r2SCAN meta-GGA run on Pd3Ni (C2/m, monoclinic), Fe_Pd center (site 1 of 3), substituted fraction x = 1/24 (remark: doubtful: it includes the strain energy of another functional's geometry) finished: substitution energy = -0.85 eV
PET-OMat-S (machine-learned potential) run on L12 Pt3In (Pm-3m), Mo substituting for In, 1 in 8 finished: substitution energy = -0.13 eV
GGA-PBEsol run on Ba2ScPd4Sb3 (C222), La substituting for Ba, 1 in 6 finished: substitution energy = -0.47 eV
GGA-PBEsol run on MgIn2O4 (Imma, orthorhombic), Cd_In center (6-fold site), substituted fraction x = 1/8 finished: substitution energy = 2.98 eV
GGA-PBEsol run on W2MoN3 (P-6m2, hexagonal), S_N center (next to 6 W), substituted fraction x = 1/12 finished: substitution energy = 2.26 eV
r2SCAN meta-GGA run on MgZn3SSe3 (Cm), Cu substituting for Mg, 1 in 4 finished: substitution energy = 3.19 eV
r2SCAN meta-GGA run on Sc2Ir3Rh3B4 (P2/m, monoclinic), Au_Rh center (site 1 of 3), substituted fraction x = 1/6 (remark: doubtful: it includes the strain energy of another functional's geometry) finished: substitution energy = 1.85 eV
r2SCAN meta-GGA run on Zr4NiC3 (P63/mmc, hexagonal), Cl_C center (site 1 of 2), substituted fraction x = 1/18 finished: substitution energy = 0.24 eV
GGA-PBEsol run on Hf3TiS8 (P2), Sn substituting for Hf (site 2 of 3), 1 in 6 finished: substitution energy = 3.74 eV
OFR2 run on Cu2Al3 (P-3m1, trigonal), Sc_Al center (6-fold site), substituted fraction x = 1/27 (remark: doubtful: it includes the strain energy of another functional's geometry) finished: substitution energy = 0.21 eV
DFT-LDA run on WSeS (P-6m2), Cl substituting for S, 1 in 8 (remark: doubtful: it includes the strain energy of another functional's geometry) finished: substitution energy = 1.49 eV
HSE06 hybrid DFT run on Zr3Pd4Ge2Si2 (C2/m, monoclinic), As_Si center, substituted fraction x = 1/6 (remark: doubtful: it includes the strain energy of another functional's geometry) finished: substitution energy = 0.47 eV
SevenNet-l3i5+D3(BJ) (machine-learned potential) run on Cu3PS4 (Pmn21, orthorhombic), Te_S center (site 1 of 3), substituted fraction x = 1/16 finished: substitution energy = 1.14 eV
r2SCAN meta-GGA run on Hf3Ta4NbC8 (P2/m, monoclinic), B_C center (next to 3 Hf, 1 Nb and 2 Ta), substituted fraction x = 1/16 finished: substitution energy = 0.59 eV
HSE06 hybrid DFT run on ZnAl (P4/mmm, tetragonal), Cu_Zn center, substituted fraction x = 1/16 (remark: doubtful) finished: substitution energy = -0.35 eV
HSE06 hybrid DFT run on BaSr4Zn (P4/mmm, tetragonal), In_Zn center, substituted fraction x = 1/4 (remark: doubtful) finished: substitution energy = -0.75 eV